First-principles data

## orthorhombic BeZnCd2SeTe3 in Amm2, #38
HISS+SOC results
polycrystalline longitudinal elastic wave velocity v_l: 3.859 km s⁻¹
v_t (polycrystal): 2.046 km s⁻¹
θ_D from elastic constants: 223.6 K

## cubic V3Mo in Fm-3m, #225
PET-OMAD-S (machine-learned potential) results
polycrystalline longitudinal elastic wave velocity v_l: 5.354 km s⁻¹
v_t (polycrystal): 1.808 km s⁻¹
θ_D from elastic constants: 257.4 K

## orthorhombic Sc2Pd2Zn in Immm, #71
DFT-PBEsol results
polycrystalline longitudinal elastic wave velocity v_l: 4.879 km s⁻¹
v_t (polycrystal): 2.290 km s⁻¹
θ_D from elastic constants: 295.1 K

## cubic Rb2HfBr6 in Fm-3m, #225
PET-MAD-S 1.6 (machine-learned potential) results
polycrystalline longitudinal elastic wave velocity v_l: 2.240 km s⁻¹
v_t (polycrystal): 1.243 km s⁻¹
θ_D from elastic constants: 127.1 K

## pyrite-type NiP2
DFT-PBEsol results
polycrystalline longitudinal elastic wave velocity v_l: 7.736 km s⁻¹
v_t (polycrystal): 4.535 km s⁻¹
θ_D from elastic constants: 635.0 K

## orthorhombic CaRhZn in Imma, #74
DFT-PBEsol results
polycrystalline longitudinal elastic wave velocity v_l: 4.734 km s⁻¹
v_t (polycrystal): 2.421 km s⁻¹
θ_D from elastic constants: 310.9 K

## cubic MoCo2 in Fd-3m, #227
SevenNet-0 (machine-learned potential) results
polycrystalline longitudinal elastic wave velocity v_l: 6.021 km s⁻¹
v_t (polycrystal): 2.567 km s⁻¹
θ_D from elastic constants: 374.9 K

## cubic Rb2NaRhF6 in Fm-3m, #225
PET-OMAD-S (machine-learned potential) results
polycrystalline longitudinal elastic wave velocity v_l: 4.040 km s⁻¹
v_t (polycrystal): 2.262 km s⁻¹
θ_D from elastic constants: 302.1 K